First-principles data

β-Si3N4(0001) terminated with 6.0 NH2/nm² and 6.0 NH/nm², etch step (*N)2SiF2 + CH2F2(g) → (*N)SiF3 + *N(CH2F) (CH2F2 breaking the Si-N back bond; once the site has reacted with 1 HF; the site also has a dative bond to *NH2), A = 1.50 nm² per surface cell by r2SCAN+rVV10 (remark: not checked against measurements; other bonds change too) -> reaction energy from the separated reactants to the product, at the best site found -0.50 eV
gas-phase reaction LaCl3(NH3) → LaCl3 + NH3 by ωB97M(2)//PBE0-D3(BJ) (remark: not checked against measurements) -> bond dissociation energy at 298 K (as an enthalpy) 119.4 kJ mol⁻¹
the gas-phase dissociative electron attachment e⁻ + BCl3(OH2) → BCl2(OH2) + Cl⁻ by B2GP-PLYP-D3(BJ)//ωB97X-D3(BJ) (remark: not checked against measurements) -> thermochemical threshold at 0 K 1.39 eV
amorphous In-Zn-O with In:Zn = 5:1, O atom (bonded to 4 In and 1 Zn at 2.03 to 2.58 Å), pristine structure from quench run 2 by r²SCAN (remark: such values missed their lab check; a learned potential made the glass) -> ¹⁷O C_Q -0.76 MHz, EFG asymmetry parameter η 0.64
HfO2 glass, one Ne atom, in the ring of 4 Hf and 4 O forming one cell's limiting constriction, whose centre lies 1.37 Å from the nearest atom of the undistorted network, shortest contact 2.12 Å for Ne···O by rev-vdW-DF2 on r2SCAN+rVV10 geometries (remark: not checked against measurements; a learned potential made the glass; bonds of the glass change) -> E_a for permeation (highest transition state on the easiest route through the glass vs. the free gas) 3.95 eV, activation energy for diffusion, from the most stable site to the top of the easiest path through the glass 3.06 eV
the reaction Ni(CH3C(O)CHC(CH2)O)* → Ni* + CH3C(O)CHC(CH2)O* on Ni/Si-terminated NiSi(111) by harmonic transition-state theory on r2SCAN+rVV10//rev-vdW-DF2 (remark: the same calculation in rev-vdW-DF2 missed its lab check on barriers) -> log10(k_f/s⁻¹) at 200 °C 4.0, log10(k_f/s⁻¹) at 300 °C 5.5, log10(k_f/s⁻¹) at 400 °C 6.6, 300 °C reverse rate constant per site at unit coverages, log10(k/s⁻¹) 1.4
non-crystalline In–Ga–Zn oxide with [In]:[Ga]:[Zn] = 5:1:3, In atom (bonded to 5 O; 3.70 Å from the defect) at an O vacancy (charge +2; the missing O was bonded to 3 In; nearest metals In at 2.1 Å, In at 2.4 Å, In at 2.5 Å, Ga at 3.1 Å and Zn at 3.5 Å) by r²SCAN (remark: such values missed their lab check, which had only other elements; a learned potential made the glass) -> ¹¹⁵In NQCC (C_Q) 85 MHz, EFG asymmetry parameter η 0.88
Ru(0001) with a quarter monolayer of atomic oxygen adsorbed at hcp hollows in a (2×2) arrangement, N atom (bonded to 3 Ru of the surface) of adsorbed atomic N, adsorbed at a surface density of 0.99 × 10¹⁴ per cm² by PBEsol ΔSCF on r2SCAN+rVV10 geometries -> N 1s binding energy (referenced to the Fermi level, calibrated to one measured line) 397.18 eV
Ti at the Σ5 (210)[001] symmetric tilt grain boundary in fcc Cu, substituting on the most open Cu site, one solute atom per 0.86 nm² by r²SCAN (remark: this method missed its lab check) -> E_seg vs. substitutional solute in bulk Cu (E_seg < 0: segregation favored) -0.36 eV
WOCl4 adsorbed on bare Si(100), with buckled dimers (p(2×2)), coverage 0.85 per nm², reacted: split into WOCl2 (on Si) and 2 × Cl (on Si), 2 W-Cl bonds opened by RPBE-D3//r2SCAN+rVV10 (remark: the same calculation in r2SCAN+rVV10 missed its lab check; other products may be lower) -> adsorption energy with surface reaction, referenced to the gas-phase molecule (exothermic negative) -3.76 eV
reactant complex of the gas-phase ligand exchange Nb((CH3)3CN)(N(CH3)2)3 + AlCl3 → Nb((CH3)3CN)(N(CH3)2)2Cl + Al(N(CH3)2)Cl2, spin-zero state by PW6B95-D3(BJ)//ωB97X-D3(BJ) (remark: not checked against measurements) -> H − H(separated reactants) at 298 K -205.8 kJ mol⁻¹
polar Pca2₁ HfO2 with cation-site Sc and anion-site F fractions of 6.25% and 3.12% respectively, zero stress, one Hf30Sc2O62F2 SQS supercell, coherent switching path through the t-phase by r2SCAN+rVV10 -> mean anion shift relative to the cation sublattice 0.565 Å, path-averaged effective charge of an anion -1.88 e
amorphous SiO2 bearing 4.1 OH groups per square nanometer, C atom (in C8H11O2Si; bonded to H and 2 C; one of 5 alike) of the adsorbed product of the step O-H* + SiPh(OMe)3 → O-SiPh(OMe)2* + MeOH, adsorbed at a surface density of 0.69 × 10¹⁴ per cm² by r2SCAN+rVV10 (remark: one small patch, and a learned potential made the glass; the surface is metastable, as it has a lower form; the product may have lower forms) -> carbon–hydrogen bond length 1.08 Å, bonded C–C distance 1.39 Å, vertical distance above the highest heavy atom of the adsorbate-free surface -1.1 Å
intermediate in the aqueous cleavage of the Ge-Cl bond of Ge(OH)3-Cl by HF with H3O⁺, 3 further explicit waters, etchant at 1 mol/L, its parts already together, associative path; at this point: adduct by ωB97M-V/SMD//B3LYP-D4 -> Wiberg index of the scissile Ge–Cl bond to the leaving group 0.60, central Ge atomic charge (IAO) 1.66 e, IAO charge q(Cl) of the leaving atom -0.52 e, Ge-F WBO (newly formed bond) 0.48
regular As-As bond with added H near the interface of Al2O3 on As-terminated In0.5Ga0.5As(001), at a depth of 1.2 Å in In0.5Ga0.5As, measured from interface 1 between its upper As-terminated (001) face and Al2O3 by HISS (remark: one site in one model; one charge is only metastable; includes a wider rearrangement of the stack; the same calculation in HSE06 missed its lab check) -> defect transition level (+2/+1) above E_V of In0.5Ga0.5As -0.79 eV
gas-phase reaction Sn(hmds)2 + HF → SnF(hmds) + SiMe3(NHSiMe3), hmds: bis(trimethylsilyl)amido by transition-state theory on ωB97M(2)//PBE0-D3(BJ) (remark: not checked against measurements; the reactants first form a complex; the barrier from the reactants' complex may be much higher) -> decadic logarithm of the rate per molecule (s⁻¹) at T = 200 °C with 100 Pa of the co-reactant 5.3, decadic logarithm of the rate per molecule (s⁻¹) at T = 300 °C with 100 Pa of the co-reactant 4.8, decadic logarithm of the rate per molecule (s⁻¹) at T = 400 °C with 100 Pa of the co-reactant 4.4
Ag [Fm-3m, no. 225], Rh_Ag by r2SCAN + defect scattering theory -> specific residual resistivity (dilute limit) 2.69 μΩ cm per at.%
borophosphosilicate glass with three B and two P to 14 Si (modelled as Si28B6P4O75), one HF molecule, at one cell's bottleneck, in a ring of 5 Si, 1 B, 1 P and 7 O atoms, centred 2.23 Å from the nearest atom of the undisturbed glass, closest contact H to O 1.66 Å by r2SCAN+rVV10 (remark: not checked against measurements; the glass is a bond-switching model; for the intact gas, which may also react with the glass) -> E_a for permeation (highest transition state on the easiest route through the glass vs. the free gas) -0.16 eV, activation energy for diffusion, from the most stable site to the top of the easiest path through the glass 0.54 eV, ΔE_ZPE for the barrier to permeation 0.08 eV
gaseous FeF2(CO)3⁻, doublet, anion of: tricarbonyldifluoroiron by B2GP-PLYP-D3(BJ)//ωB97X-D3(BJ) (remark: the quartet is spin-contaminated, so the true gap may differ much; a ground state's spin is unsure; spin-contaminated) -> E_el(quartet) − E_el(doublet) 0.78 eV
reaction SnCl(NH2)2⁺(g) → SnCl(NH2)(g) + NH2⁺(g) by ωB97M-V//ωB97X-D3(BJ) (remark: not checked against measurements) -> ΔE_diss(0 K) 5.02 eV
dissociation of adsorbed CH3CH2CH2CH3 into adsorbed CH3CH2CH2CH2 and H on the Al/Ir-terminated IrAl(110) surface by rev-vdW-DF2 (remark: not checked against measurements) -> reaction energy for separately adsorbed reactants and products -0.12 eV
single In dopant replacing a host atom 4.4 Å under the W(110) surface by rev-vdW-DF2 -> Δz of In from the topmost clean-surface atoms (positive outward) -4.41 Å, In off-centering distance 0.01 Å, In–W nearest-neighbour distance 2.81 Å, Bader net atomic charge Q(In) 0.09 e, maximal displacement magnitude among host atoms 0.09 Å
ZnO (space group P63mc) with 1.39% Zr occupancy of the Zn sites (5.9×10²⁰ Zr atoms per cm³), non-SOC calculation, ordered array of neutral impurities, host at its undoped r2SCAN lattice constants by r²SCAN (remark: not checked against measurements) -> Ω_cell × rms electron–dopant matrix element M_kk′ for k and k′ 0.40 Å⁻¹ apart at 0.54 eV from the band edge 63 eV Å³
[La(C2H3O2)(H2O)8]²⁺(aq), tricapped trigonal prismatic, singlet, ligand bound by 1 carboxyl O; ligand, in any protonation state: acetate by ωB97M-V/SMD//B3LYP-D4 with no outer waters -> La IAO atomic charge 1.71 e, intrinsic atomic orbital charge on the acetate ligand -0.65 e, mean IAO partial charge on the H₂O ligands 0.12 e, IAO partial charge of the most positively charged hydrogen atom 0.426 e
the gas-phase dissociation SiH2(OH)⁻ → SiH(OH)⁻ + H by ωB97M-V//ωB97X-D3(BJ) (remark: not checked against measurements) -> ΔE_diss(0 K) 3.24 eV
(Ca, Si)-codoped w-AlN with Ca on 12.5% and Si on 12.5% of cation sites, single-domain, fully relaxed Al36Ca6Si6N48 supercell, one special quasi-random structure by HSE (remark: not checked against measurements) -> elastic stiffness C11 331 GPa, elastic stiffness C12 135 GPa, elastic stiffness C13 108 GPa, elastic stiffness C33 316 GPa, elastic stiffness C44 100 GPa
added Bi atom in a-SiCN:H (H content 39 at.%), defect charge 0, ensemble average over cells by r2SCAN+rVV10 on r2SCAN geometries (remark: not checked against measurements; the glass is a bond-switching model; charge or spin leaves the guest in some cells; an electronic state is unsure) -> activation barrier for moving 10 Å from the ground-state site 2.07 eV
cyclo[C(CH3)(SiI2)CHCHCHCH](ad) → CH3C5H4(ad) + SiI2(ad) on PtSi(011) (Si-terminated, axes b < a < c) by rev-vdW-DF2 -> C-Si bond length in the transition state (breaking bond) 2.94 Å, transition-state imaginary-mode wavenumber with immobile slab atoms, sign dropped 140 cm⁻¹, net QTAIM charge on the adsorbate in the transition state -0.52 e, change in forward activation energy on including zero-point energy -0.06 eV
initially bare GaN(10-10), after adsorbing 1.0 HF per nm², 0.99 nm² cell by r2SCAN+rVV10 -> average Bader charge, before surface modification, on surface N atoms that receive 1 added H -1.59 e, avg. Bader partial charge, surface N carrying 1 added H, after modification -1.49 e, pre-modification average N–Ga back-bond distance (bonds that remain unbroken) at surface N sites that bind 1 added H 1.858 Å, final mean length of surviving N–Ga back bonds at surface N coordinated by 1 added H 1.939 Å
CrGa4 [Im-3m], r2SCAN structure by LAK -> ⟨v_F⟩ 4.83 ×10⁵ m/s
neutral loss of OH on electron ionization of gaseous Cr(OH)2 (products: Cr(OH)⁺ + OH + 2 e⁻) by ωB97M-V//ωB97X-D3(BJ) (remark: not checked against measurements) -> thermochemical threshold at 0 K 11.59 eV
gaseous MoBr⁻, septet, anion of: molybdenum monobromide by B2GP-PLYP-D3(BJ)//ωB97X-D3(BJ) (remark: the quintet is spin-contaminated, so the true gap may differ much) -> electronic energy difference E(quintet) − E(septet) 0.27 eV